First-principles data

- Ti<sub>4</sub>NbNi<sub>3</sub>Ge<sub>4</sub> [No. 6], copper-on-nickel substitution (3-fold site), 1 in every 6 substituted: r²SCAN+rVV10 ΔE<sub>sub</sub> 0.52 eV
- minium (lead(II,IV) oxide), lutetium-on-lead substitution (3-fold site), 1 in every 12 substituted: HSE06 (remark: doubtful: it includes the strain energy of another functional's geometry) ΔE<sub>sub</sub> -3.60 eV
- Th<sub>5</sub>Pb<sub>4</sub> [No. 193], antimony-on-lead substitution (9-fold site), 1 in every 16 substituted: SCAN+rVV10 (remark: doubtful: it includes the strain energy of another functional's geometry) ΔE<sub>sub</sub> -0.83 eV
- ZrPt<sub>5</sub>As [No. 123], neutral antisite platinum on the zirconium sublattice, 28-atom supercell: HSE06 density of states within about 0.4 eV of the Fermi energy 0.278 states/eV per atom
- BaAu<sub>3</sub>Bi<sub>3</sub> [No. 176], neutral antisite barium on the bismuth sublattice, supercell size: 28 atoms, reference: pure elements: PET-OMat-S (machine-learned potential) ΔE<sub>f</sub> -1.42 eV
- Fe<sub>9</sub>Al<sub>8</sub>In<sub>4</sub> [No. 1]: r²SCAN ΔH<sub>f</sub> -0.09 eV per atom
- ReS₄Se₂W₂ [Cm], 2D sheet, 1-layer slab: r²SCAN+D3(BJ) mean NN distance 2.414 Å, vertical height h between the lowest and highest atoms 3.264 Å, unit-cell edge length a 3.269 Å, unit-cell edge length b 16.69 Å
- La<sub>6</sub>NSe<sub>3</sub>S<sub>2</sub> [No. 12], neutral native sulfur interstitial, 36-atom supercell: PBEsol density of states within about 0.4 eV of the Fermi energy 0.411 states/eV per atom
- Ca<sub>4</sub>MgAg<sub>3</sub> [No. 123]: r²SCAN unit-cell edge length a 5.259 Å, unit cell dimension c 7.627 Å
- HfZr2 [P6/mmm], (10-10) surface, 17.1 Å film: PBEsol γ<sub>surf</sub> 2.15 J m⁻²
- omega-phase titanium, (10-11) surface plane, d<sub>slab</sub> = 20.5 Å: r²SCAN+rVV10 work function 4.11 eV [lab value: Ti (P63/mmc): work function 4.14 eV (contact potential)]
- Ni8P [I4/mmm]: r²SCAN density of states within about 0.2 eV of the Fermi energy 0.880 states/eV per atom, spin polarization around the Fermi energy -51.83 %, largest on-site spin moment 0.595 μ_B
- MgPd<sub>3</sub>Cu<sub>2</sub>, (10-10)-oriented film, roughly 7 Å in thickness, corresponding to a {211} face of the cubic parent: mBEEF density of states within about 0.2 eV of the Fermi energy 0.289 states/eV per atom
- orthorhombic MgGeN2 [Pna21], Mn substituting for Ge, 1 in 8: r²SCAN unit-cell edge length a 5.527 Å, unit-cell edge length b 6.610 Å, unit cell dimension c 5.144 Å, average nearest-neighbor distance at the 4-coordinate dopant site 1.870 Å, ΔV/V (per-atom volumes) 0.088 %
- Au<sub>8</sub>Sn [No. 139]: LDA density of states within about 0.4 eV of the Fermi energy 0.338 states/eV per atom
- TiSiC<sub>2</sub> [No. 115], neutral lithium in an interstitial position, supercell size: 32 atoms, reference: pure elements: MS-PBEl (remark: doubtful: it includes the strain energy of another functional's geometry) ΔE<sub>f</sub> 0.55 eV
- Ti<sub>2</sub>CSb [No. 166], (11-20) surface plane, d<sub>slab</sub> = 6.4 Å: r²SCAN+rVV10 density of states within about 0.2 eV of the Fermi energy 0.567 states/eV per atom
- Ca<sub>3</sub>HfPd<sub>4</sub> [No. 123], neutral palladium monovacancy (8-fold site), 32-atom supercell: PBEsol (remark: doubtful) density of states within about 0.4 eV of the Fermi energy 0.520 states/eV per atom
- RhPtPd4, (001) film, about 13 Å thick (on the ordered crystal's own axes): PBEsol unit-cell edge length a 8.125 Å, unit-cell edge length b 10.22 Å, mean NN distance 2.648 Å, vertical height h between the lowest and highest atoms 11.83 Å
- Mg<sub>4</sub>Pt<sub>2</sub>GaSi [No. 187]: r²SCAN ΔH<sub>f</sub> -0.70 eV per atom
- Ta<sub>2</sub>W<sub>2</sub>MoS<sub>10</sub>, neutral tantalum monovacancy (site 1 of 2) in a sheet, 30-atom supercell: rev-vdW-DF2 work function 5.93 eV
- Pb<sub>5</sub>S<sub>2</sub>SeTe<sub>2</sub> [No. 44], (010) surface plane, d<sub>slab</sub> = 6.2 Å: HSE06 calculated lowest direct bandgap 1.823 eV
- NaLiCa<sub>2</sub>Tl<sub>2</sub>Sn<sub>2</sub> [No. 115]: PBEsol cell volume per atom 25.7 Å³ per atom
- Cu<sub>4</sub>CrSe<sub>4</sub> [No. 121]: PBEsol unit-cell edge length a 5.488 Å, unit cell dimension c 11.14 Å
- Y<sub>8</sub>IrZn<sub>2</sub> [No. 12]: PBEsol ΔH<sub>f</sub> -0.29 eV per atom
- half-Heusler HfRuSb, (110) surface plane, d<sub>slab</sub> = 4.4 Å: PET-OMat-S (machine-learned potential) γ<sub>surf</sub> 1.29 J m⁻²
- Ru3Ir2Co [P-3m1], Pt substituting for Ir, 25% Pt: PBEsol density of states within about 0.4 eV of the Fermi energy 1.133 states/eV per atom, spin polarization around the Fermi energy -4.48 %, M<sub>tot</sub> per cell 2.158 μ_B, largest on-site spin moment 1.207 μ_B
- Sb<sub>3</sub>AsP<sub>12</sub> [No. 160]: r²SCAN+D3(BJ) calculated energy gap 0.00 eV
- Ta<sub>6</sub>WMo<sub>5</sub> [No. 12], vanadium-on-molybdenum substitution (site 3 of 3), 1 in every 10 substituted: HSE12s density of states within about 0.4 eV of the Fermi energy 0.723 states/eV per atom
- CaBi2O4 [C2/m], Zr substituting for Bi, 1 in 8: vdW-DF2 (remark: doubtful: it includes the strain energy of another functional's geometry) ΔE<sub>sub</sub> -5.50 eV
- Bi2OS2 [P4/nmm], P substituting for S (1-fold site), 5% P: HSE06+D3(BJ) calculated HOMO-LUMO energy gap ΔE<sub>HL</sub> 0.573 eV, M<sub>tot</sub> per cell 1 μ_B, largest on-site spin moment 0.488 μ_B
- Pd<sub>4</sub>Si [No. 125]: PET-OMAD-S (machine-learned potential) second-order elastic constant C<sub>44</sub> 33.09 GPa, polycrystalline Poisson's ratio ν (Hill average) 0.380, polycrystalline longitudinal elastic wave velocity v<sub>l</sub> 4.885 km s⁻¹, isotropic aggregate V<sub>S</sub> 2.151 km s⁻¹, Debye temperature Θ<sub>D</sub> from the average sound velocity 295.3 K [lab value: Pd4Si (amorphous): Poisson's ratio 0.41]